* K2As (R-3m, No. 166): r2SCAN+rVV10 splitting of the top two valence bands 0.00 eV
* SrGa2SiO6 (C2/c, No. 15): r²SCAN splitting of the top two valence bands 0.25 eV
* Ca3SiN3H (C2/c): r²SCAN splitting of the top two valence bands 0.00 eV
* Rb2KTlF6 (C2/m, No. 12): r²SCAN splitting of the top two valence bands 0.00 eV
* SrBi2Al2O7 (R32): r²SCAN splitting of the top two valence bands 0.00 eV
* YRhTe (F-43m, No. 216): r²SCAN splitting of the top two valence bands 0.00 eV
* BaLaAuTe2S (Cmcm): r2SCAN+rVV10 splitting of the top two valence bands 0.06 eV
* BaMgGe (P63/mmc): r²SCAN splitting of the top two valence bands 0.00 eV
* Li2PbTeO6 (Pnn2): r²SCAN splitting of the top two valence bands 0.02 eV
* Ag7Nb(SO4)6 (R-3, No. 148): r²SCAN splitting of the top two valence bands 0.00 eV
* Hg3Tl2S2 (Cmmm, No. 65): r2SCAN+rVV10 splitting of the top two valence bands 0.97 eV
* Sr2Ta2O7 (strontium pyrotantalate) (C2/m, No. 12): r²SCAN splitting of the top two valence bands 0.11 eV
* CdAl2Te2Se2 (P1, No. 1): r2SCAN+rVV10 splitting of the top two valence bands 0.12 eV
* SrAl2As2 (R-3m, No. 166): r2SCAN+rVV10 splitting of the top two valence bands 1.51 eV
* NaTlCl3 (R3, No. 146): r2SCAN+rVV10 splitting of the top two valence bands 0.82 eV
* Pb2WO5 (C2/m, No. 12): r²SCAN splitting of the top two valence bands 0.22 eV
* KTlCdF4 (I4mm, No. 107): r²SCAN splitting of the top two valence bands 0.76 eV
* RaZn2O3 (I4/mmm, No. 139): r²SCAN splitting of the top two valence bands 0.00 eV
* C6H34B20N2O2 (P-1, No. 2): r2SCAN+rVV10 splitting of the top two valence bands 0.08 eV
* ScOF (scandium oxide fluoride) (Pnma, No. 62): r²SCAN splitting of the top two valence bands 0.09 eV
* K3NaTl4Br8 (R-3m, No. 166): r2SCAN+rVV10 splitting of the top two valence bands 0.12 eV
* Li4P2O7 (tetralithium pyrophosphate) (C2/c, No. 15): r²SCAN splitting of the top two valence bands 0.00 eV
* K3Ac2InS6 (C2/m, No. 12): r2SCAN+rVV10 splitting of the top two valence bands 0.00 eV
* W2MoTe6 (P3m1): r2SCAN+rVV10 splitting of the top two valence bands 0.10 eV
* CaZn2F6 (C2/m): r²SCAN splitting of the top two valence bands 0.04 eV
* perovskite calcium tin oxide: r²SCAN splitting of the top two valence bands 0.00 eV
* Na3Ho2SbSe6 (C2/m, No. 12): r2SCAN+rVV10 splitting of the top two valence bands 0.47 eV
* CsNdZnTe3 (Cmcm, No. 63): r2SCAN+rVV10 splitting of the top two valence bands 0.05 eV
* KPO3 (Pnma): r²SCAN splitting of the top two valence bands 0.00 eV
* NbP2S8 (P-4n2, No. 118): r²SCAN splitting of the top two valence bands 0.00 eV
* TiNF (P4/nmm): r²SCAN splitting of the top two valence bands 1.87 eV
* Na6CaI8 (Fm-3m): r2SCAN+rVV10 splitting of the top two valence bands 0.00 eV